DFT results

Al2HfS5 (Cmc21) by r²SCAN+rVV10 => mean atomic volume 22.0 Å3/atom
HoCu4Au (F-43m) by DFT (r2SCAN) => critical tensile strain εc at peak stress 20 %, theoretical tensile strength σ_max in the cubic [001] direction 14.1 GPa
triclinic CuSc2O3(TeO3) (P-1, no. 2) by r²SCAN+rVV10 => largest site-resolved magnetic moment 0.66 μ_B, net magnetization 0.00 T, energy gain of the FM state over the most stable alternative spin configuration -2 meV per magnetic atom
hexagonal TlGaO3 (P63/mmc, no. 194) by r²SCANh => magnetization M 0.00 Bohr magnetons per atom
orthorhombic LaHfFe2 (Pmmn, no. 59) by DFT (r2SCAN) => largest site-resolved magnetic moment 2.40 μ_B, net magnetization 0.00 T, absolute spin polarisation at the Fermi level 0.00 %, energy gain of the FM state over the most stable alternative spin configuration -28 meV per magnetic atom
Mn3CoSi4 (R3) by DFT (r2SCAN) => shear modulus G 106 GPa, elastic modulus (E) 268 GPa
NiGe4 (Pmm2) by DFT (r2SCAN) => density 6.03 g cm⁻³, formation energy with respect to competing phases 55 meV atom⁻¹, atomization energy per atom 4.08 eV atom⁻¹, density of states at the Fermi energy 0.19 per eV per atom
orthorhombic SrSc3As3 (Pnma, no. 62) by DFT (r2SCAN) => density 4.32 g cm⁻³, formation energy with respect to competing phases 188 meV atom⁻¹, atomization energy per atom 4.44 eV atom⁻¹, density of states at the Fermi energy 0.42 per eV per atom